Within rev-vdW-DF2//r2SCAN+rVV10, the reaction Si2H6(g) → SiH3* + SiH3* (dissociative adsorption) at two neighbouring atoms of a step's edge (bare Si and bare Si) on otherwise hydrogen-terminated Si(001) 2x1 surface with non-rebonded SB-type steps (4.73 nm² slab cell) (remark: not checked against measurements) is found to have an adsorption energy before reaction (negative if bound) of -0.38 eV and a reaction energy (from the separated reactants to the product) of -2.43 eV.
Within HSE06-D3(BJ)//r2SCAN+rVV10 with a ωB97M-V cluster correction, the etch step (*O)3Si(CH3) + HCl(g) → (*O)3SiCl + CH4(g) (HCl replacing CH3) on α-cristobalite SiO2(101) with 4.9 Si-CH3 per nm² (periodic slab with a lateral area of 1.63 nm²) (remark: not checked against measurements) is found to have an adsorption energy before reaction (negative if bound) of -0.30 eV, a reaction energy (from the separated reactants to the separated products) of -1.07 eV, a reaction energy (from the separated reactants to the adsorbed products, before desorption) of -1.16 eV and a desorption energy of the gaseous product of 0.09 eV.